First-principles data

At the DFT-HSE06 level, cubic Hg₂Nb₂O₇ (#227) shows a formation energy of -1.9 eV per atom.

At the r²SCAN+rVV10 level, Gd2Rh2Pb (Cmmm) shows a formation energy of -0.7 eV per atom.

At the r²SCAN+rVV10 level, cubic MoW₃ (#225) shows a formation energy of 0.0 eV per atom.

According to DFT-r2SCAN, rhombohedral Nb₁₅O₆₄Sr₂₄Te (#160) has a formation energy of -3.1 eV per atom.